Computed values

When a pair made of sulfur substituting for oxygen and barium substituting for hafnium in monoclinic hafnia [P2_1/c] (q = +2, 3-fold coordinated O site, host O–Hf bond lengths 2.04–2.14 Å) is calculated with r2SCAN, the O Bader charge (one atom, 4.6 Å from the defect center) is -1.34 e and the O Bader charge (one atom, 5.6 Å from the defect center) is -1.31 e.
We ran r²SCAN+rVV10 on (001)-oriented polar orthorhombic HfO2 (space group Pca2_1) between short-circuited (110)-oriented tungsten electrodes (8 cation planes thick, bcc W strained to fit the film, abrupt single-domain model, polarization counted from cubic fluorite, with 1/2 O added and 1/2 H added for each outermost cation at its top interface, polarized toward the top interface) (remark: not checked against measurements) and found that its ratio of the out-of-plane polarization in the middle of the film to that of the bulk is 103 %.
When substitutional F at the O site in amorphous InGaZnO4 quenched at 270 K/ps (O site coordinated by two Ga (1.88, 2.22 Å) and two In (2.18, 2.30 Å) in the pristine host, Fermi level at CBM, relative to ½F2 and ½O2) is calculated with HSE06 (remark: a learned potential made the glass; not checked against measurements; one site in one model; may include the glass's own relaxation; includes a lasting rearrangement of the glass), the defect formation energy, q = -1 is -0.42 eV.
We ran LAK on r²SCAN geometries on a Zn atom (bonded to 4 O; 3.14 Å from the defect) at an O vacancy holding one H (charge +1; as H on metal; the missing O was bonded to 1 Ga and 3 Zn; nearest metals Zn at 1.8 Å, Zn at 2.0 Å, Zn at 2.3 Å, Ga at 2.9 Å and Zn at 3.4 Å) in non-crystalline In–Ga–Zn oxide with [In]:[Ga]:[Zn] = 2:1:3 (remark: such values missed their lab check; a learned potential made the glass) and found that its nuclear quadrupole coupling constant C_Q of ⁶⁷Zn is 16.4 MHz.
We ran harmonic transition-state theory on r²SCAN+rVV10//rev-vdW-DF2 on the reaction IrCl(CO)3* + O* → IrCl(CO)2* + CO2* on Ir(111) precovered with 7.8 O per nm² (1.03 nm² cell) (remark: the same calculation in rev-vdW-DF2 missed its lab check on clean surfaces' barriers; the barrier may be too high, as the path starts above the reactants' lowest state; the layer rearranges into a higher form than its reference, and a lower one may exist; the barrier may be too low, as DFT didn't follow the whole path; a lower path may have been missed; DFT didn't follow the whole path; may be too fast, as any rise to the separated fragments isn't counted) and found that its log10 of the forward rate coefficient in s⁻¹ per surface site at 200 °C, for unit coverages of the reactants is 0.0, its log10 of the forward rate coefficient in s⁻¹ per surface site at 300 °C, for unit coverages of the reactants is 2.3 and its log10 of the forward rate coefficient in s⁻¹ per surface site at 400 °C, for unit coverages of the reactants is 4.0.
We ran DD-PBE0 on HSE06 geometries on a pair made of a carbon vacancy and boron substituting for carbon in 3C-silicon carbide (3C stacking, Q = 0 e, electron spin 1/2, symmetry ≈ Cs) and found that its total spin population on the B atoms is 0.00 electrons, its total spin population on the C atoms is 0.31 electrons and its total spin population on the Si atoms is 0.69 electrons.
When a pair made of magnesium substituting for gallium and beryllium substituting for gallium in β-gallium(III) oxide [C2/m] (charge -1, spin 1/2, on the Ga site with 4 O at a mean 1.84 Å and the Ga site with 6 O at a mean 2.00 Å, about C1 symmetry, nucleus: Be with 4 O at 1.63 to 1.73 Å, part of the defect, 1.73 Å from the atom with the most spin) is calculated with PBEsol on HSE06 geometries, the ⁹Be Fermi contact parameter is 2.69 MHz, the axial hyperfine constant (A∥ − a_iso)/2 of the ⁹Be nucleus is -0.82 MHz, the quadrupole interaction constant eQV_zz/h for ⁹Be is 0.56 MHz and the Voronoi spin population of the atom is -0.006 electrons.
We ran RPBE on r²SCAN geometries on cadmium substituting for hafnium in hafnium mononitride [Fm-3m] (remark: not checked against measurements) and found that its defect formation energy of dissolved Cd, chemical potentials fixed by bulk Cd and bulk Hf is 4.29 eV.
We ran PBEsol on HSE06 geometries on an O vacancy with added H (charge 0; spin moment 1 μB; 0.7 Å into the orthorhombic Hf0.5Zr0.5O2 from the interface; nearest its centre are H at 0.0 Å, Hf at 2.0 Å and Zr at 2.0 Å) in a stack of orthorhombic Hf0.5Zr0.5O2(100) film on an amorphous SiO2 substrate (remark: atoms' shifts narrowly missed their lab check; one small model of the interface; the alloy is an ordered stand-in) and found that its defect-induced initial-state Hf 4f CLS of a single atom at 2.0 Å from the centre of the defect is 0.24 eV, its defect-induced initial-state Zr 3d CLS of a single atom at 2.0 Å from the centre of the defect is -0.19 eV, its defect-induced initial-state O 1s CLS of a single atom at 2.5 Å from the centre of the defect is 0.26 eV, its defect-induced initial-state O 1s CLS of a single atom at 2.6 Å from the centre of the defect is 0.15 eV, its average initial-state O 1s BE shift due to the defect for 2 atoms 2.7 Å from its center is 0.15 eV and its defect-induced initial-state O 1s CLS of a single atom at 2.8 Å from the centre of the defect is 0.23 eV.
When a Zn atom (bonded to 4 O; 2.46 Å from the defect) at interstitial H (charge -1; as H on metal; nearest metals Zn at 1.7 Å, Ga at 1.7 Å, Zn at 2.5 Å, Ga at 2.9 Å and Ga at 3.1 Å) in amorphous Ga-Zn mixed oxide with a molar Ga-to-Zn ratio of 5:1 is calculated with r2SCAN (remark: such values missed their lab check; a learned potential made the glass; usually not the lowest form at this charge), the nuclear quadrupole coupling constant C_Q of ⁶⁷Zn is 16.7 MHz and the EFG asymmetry parameter η is 0.29.
When the reaction Si3H8* → SiH3SiHSiH3* + H* on Si-terminated CoSi2(111) precovered with 1.3 iPr-amd per nm² (1.49 nm² cell, iPr-amd: N,N'-diisopropylacetamidinate) is calculated with harmonic transition-state theory on optB88-vdW//rev-vdW-DF2 (remark: the same calculation in rev-vdW-DF2 missed its lab check on clean surfaces' barriers; an adsorbed state may be short-lived), the lg(k_rev/s⁻¹) at 300 °C, site-normalised, unit coverages is 0.6.
When the etch step (*O)2SiF2 + Cl2(g) → (*O)SiClF2 + *OCl (Cl2 breaking the Si-O back bond; once the site has reacted with 1 HF) on amorphous-phase SiO2, θ(F) = 4.1 nm⁻² (initial bond lengths at one Si site: Si–F 1.56 and 1.57 Å, Si–O 1.60 and 1.60 Å, cell area 1.45 nm²) is calculated with transition-state theory on RPBE//r²SCAN+rVV10 (remark: r2SCAN+rVV10 missed its lab check on barriers; a lower path may exist; one patch of a glass that a learned potential made; one site of one small amorphous model; the surface is metastable, as it has a lower form), the lg(r/s⁻¹) per free surface site at 25 °C, starting from the gas at a pressure of 1 Torr is -63.7, the lg(r/s⁻¹) per free surface site at 250 °C, starting from the gas at a pressure of 1 Torr is -35.8 and the lg(r/s⁻¹) per free surface site at 600 °C, starting from the gas at a pressure of 1 Torr is -20.8.
We ran r2SCAN on Nb at the Ir/TiN coincidence phase boundary with (111) planes facing each other and Ti-terminated TiN (A = 1.02 nm² per solute, coincidence lattice of 16:13 surface meshes, azimuthal rotation 13.9°, TiN strained by 0.8% and 0.8%) (remark: this method missed its lab check; an idealized interface, with no sites tried inside the TiN; the conductor would break within itself first) and found that its effect of solute on work of separation, per solute atom, Rice-Wang (positive = cohesion-enhancing, negative = embrittling), Ir-side fracture surface carrying the solute is -0.48 eV and its ΔW_sep (solute on the Ir fracture surface) is -0.08 J/m².
We ran PBEsol ΔSCF on r²SCAN+rVV10 geometries on a Zn atom (bonded to 2 C, and to N of the surface) of intact adsorbed ZnMe2 on bare TiN(100) (coverage 0.86 per nm²) (remark: not checked against measurements) and found that its core-level Zn 2p3/2 binding-energy shift (relative to Zn bonded to 2 C in gaseous ZnMe2, after adding the adsorbate-free surface's work function) is -3.78 eV.
When a pair made of yttrium substituting for aluminum and gallium substituting for aluminum in corundum (aluminum oxide) (charge +1, spin 1/2, about C1 symmetry, nucleus: O with 4 Al at 1.87 to 2.02 Å, 2.43 Å from the atom with the most spin) is calculated with HSE06, the ¹⁷O Fermi contact term is -19.3 MHz, the A_dip(¹⁷O) (A∥ = A_iso + 2A_dip) is -23.6 MHz, the ¹⁷O CQ is -0.92 MHz, the EFG asymmetry parameter η is 0.80, the Voronoi spin population of the atom is 0.135 electrons and the site-projected net spin of s character (PAW sphere) is 0.003 electrons.
We ran PBEsol ΔSCF on r²SCAN+rVV10 geometries on a Ti atom (bonded to 4 N, and to F of the surface) of intact adsorbed Ti(NMe2)4 on 2×1-reconstructed Si(100) slab with both atoms of every dimer singly F-terminated (coverage 0.85 × 10¹⁴ cm⁻²) (remark: not checked against measurements; partly dissociated, with a bond stretched by over 18%; at best metastable, as a reacted form is lower; less sure for a transition metal in a compound) and found that its core-level Ti 2p3/2 binding-energy shift (relative to Ti bonded to 4 N in gaseous Ti(NMe2)4) is 1.29 eV.
When a free-standing [110] nanowire (d = 0.97 nm) of osmium monosilicide [Pm-3m] (longitudinal transport at 300 K, one 24-atom Os12Si12 unit per period) is calculated with r2SCAN (remark: not checked against measurements), the G_ball is 6.98 G₀, the G_ballistic/A is 0.738 ×10¹⁵ S/m², the bulk-normalized ballistic conductance per area is 1.61 and the electrical conductivity normalized to the bulk value for the same constant relaxation time is 0.834.
We ran r2SCAN on an O atom (bonded to 1 In and 2 Ga; 3.11 Å from the defect) at an O vacancy (charge 0; the missing O was bonded to 2 In and 1 Ga; nearest metals Ga at 1.6 Å, In at 1.9 Å, In at 2.6 Å, Ga at 3.1 Å and In at 3.6 Å) in amorphous In-Ga mixed oxide with a molar In-to-Ga ratio of 2:1 (remark: such values missed their lab check; a learned potential made the glass) and found that its ¹⁷O QCC (C_Q) is 4.68 MHz and its EFG asymmetry parameter η is 0.23.
When an ordered monolayer of the thiol C7H8S (R-SH → RS* + ½ H2, R = benzyl) on pristine (111) facet of Ag (3.97 molecules/nm², 2 per cell) is calculated with BEEF-vdW on rev-vdW-DF2 geometries (remark: this kind of calculation missed its lab check; without the metal adatoms that real thiolates bind; such changes were mostly too negative), the work-function modification Δϕ due to the coating is -0.40 eV.
We ran r2SCAN on a Zn atom (bonded to 5 O; to 4 O without the defect; 3.83 Å from the defect) at an O vacancy (charge +2; the missing O was bonded to 4 Zn; nearest metals Zn at 1.6 Å, Zn at 1.9 Å, Zn at 2.2 Å, Zn at 2.5 Å and Zn at 3.1 Å) in amorphous Ga-Zn mixed oxide with a molar Ga-to-Zn ratio of 1:5 (remark: not checked against measurements; a learned potential made the glass; includes a lasting rearrangement of the glass; without the cell's charged background, about 0.2 eV higher per unit of positive charge; with the core hole its sign may differ) and found that its initial-state chemical shift of the Zn 1s binding energy from its mean in the defect-free film is -0.10 eV and its defect-induced initial-state shift in the Zn 1s binding energy of the same atom is 0.07 eV.
When gaseous LaH(OiPr)2 (name: hydridodiisopropoxolanthanum) is calculated with B2GP-PLYP-D3(BJ)//ωB97X-D3(BJ) (remark: not checked against measurements), the vertical ionization energy is 7.96 eV, the adiabatic ionization energy (rearranged cation) is 6.61 eV, the VEA is 0.47 eV, the adiabatic electron affinity (AEA) is 0.55 eV and the E(neutral) − E(anion) at the anion's equilibrium geometry is 0.65 eV.
We ran RPBE//rev-vdW-DF2 on the reaction Si2H6* → 2 SiH3* on Co/Si-terminated CoSi(100) precovered with 1.3 iPr-amd per nm² (1.56 nm² cell, iPr-amd: N,N'-diisopropylacetamidinate) (remark: the barrier may be too high, as the path starts above the reactants' lowest state) and found that its Ea,rev (from separately adsorbed products) is 1.87 eV and its transition-state energy referenced to the vapour-phase reactant is 0.42 eV.
When near-interface O vacancy in Al2SiO5/GaN(0001) (2.4 Å into the amorphous Al2SiO5 from interface 1, the Ga face, (0001), of GaN against Al2SiO5, total charge 0, reaction: Si-Si + H2 → Si-H + H-Si) is calculated with RPBE (remark: one path at one site in one model; not checked against measurements), the energy of the transition state with respect to the neutral site plus free H2 is 2.10 eV and the energy of the final state with respect to the neutral site plus free H2 is -0.04 eV.
We ran DLPNO-CCSD(T)/CBS//B3LYP-D4 plus ωB97M-V/SMD solvation on the aqueous cleavage of the Si-N bond of Si(NH2)3-NH2 (a cluster model of silicon nitride) by water (helped by H3PO4) (3 further explicit waters, etchant at 1 mol/L, associative path) (remark: this method missed its lab check) and found that its first transition-state free energy referenced to the reactants at infinite separation (silicon–oxygen bond formation, 25 °C) is 11.7 kJ/mol, its Gibbs free energy of the first intermediate (adduct) relative to the separated reactants at 25 °C is -5.0 kJ/mol, its ΔG of the second intermediate vs. separated reactants (adduct, 25 °C) is -68.0 kJ/mol and its free energy of the H-transfer transition state TS3 relative to the isolated reactants at 25 °C is -56.3 kJ/mol.